First-principles data

According to PET-OMAD-S (machine-learned potential), CPb3 [Pm, monoclinic] has a shear modulus (Hill average) of 5.11 GPa and a Young's modulus (Hill average) of 14.15 GPa.
According to PBEsol+SOC, InSn [Pm-3m, cubic] has a density of states within about 0.2 eV of the Fermi level of 0.510 states/eV per atom and a mean Fermi velocity of 13.01 10⁵ m/s.
At the PET-OMat-S (machine-learned potential) level, Zn3S2Se [P3m1, trigonal] ((0001)-plane biaxial strain: -1%) shows an energy relative to the unstrained cell of 1.796 meV/atom and a mean in-plane stress, positive in tension of -1.376 GPa.
At the GGA-PBEsol level, Ce2RuBiO6 [P4/mmm, tetragonal] (remark: doubtful) shows a magnetic moment of 0.13 μB per atom.
At the PET-OMat-S (machine-learned potential) level, CdMnAsCl [R3m, rhombohedral] (remark: not the ground state) shows a formation energy of -0.30 eV per atom.
According to GGA-PBE, TiTaCAl [R3m, rhombohedral] (under uniaxial strain of +1.5% in the [11-20] direction) has a lattice constant c of 21.03 Å, a density of 7.700 g/cm³, a mean distance to the nearest neighbour of 2.323 Å, a shortest distance from C to its first shell of neighbours of 2.105 Å, a longest distance from C to its first shell of neighbours of 2.190 Å and a mean transverse strain of -0.347 %.
According to PBE+D3(BJ), InTe [P-6m2, hexagonal] ((0001)-plane biaxial strain: +1.5%) has an energy relative to the unstrained cell of 2.283 meV/atom and a mean in-plane stress, positive in tension of 0.727 GPa.
At the PET-MAD-S 1.6 (machine-learned potential) level, Mg2ZnN2 [I4/mmm, tetragonal] shows a volume of 11.9 Å³ per atom.
According to PET-OMAD-S (machine-learned potential), Cd3SnTe4 [P4/mmm] has a bulk modulus of 49 GPa.
At the GGA-PBE level, ZnIn2SnO6 [P-6m2, hexagonal] (pressurized to 4.5 GPa) shows a volume of 12.8 Å³ per atom.
According to GGA-PBEsol, AgAuI2 [P3m1, trigonal] (remark: without LO-TO splitting) has a highest zone-center phonon of 126 cm⁻¹.
In experiments on unstrained MgS (rock salt, Fm-3m), the static permittivity is 11. According to GGA-PBEsol, rock-salt MgS [Fm-3m, cubic] ((001)-plane biaxial strain: +1%) has a static dielectric constant of 15.7.
According to rev-vdW-DF2, Al8Te2Se3S3 [Cm, monoclinic] ((100)-plane biaxial strain: -1.5%) has a hole mass (harmonic mean over directions) of 0.364 m_e, an energy relative to the unstrained cell of 3.947 meV/atom and a mean in-plane stress, positive in tension of -1.670 GPa.
According to r²SCAN, WO3 [Pm-3m, cubic] ((001)-plane biaxial strain: -0.5%) (remark: without LO-TO splitting) has a highest zone-center phonon of 608 cm⁻¹.
At the MACE-MPA-0 (machine-learned potential) level, RbScNb2O6 [I-42m, tetragonal] (remark: without LO-TO splitting) shows a highest zone-center phonon of 634 cm⁻¹.
According to PBE+D3(BJ), ordered SnS1.5Se0.5 [P3m1, trigonal] has a formation energy of -0.48 eV per atom.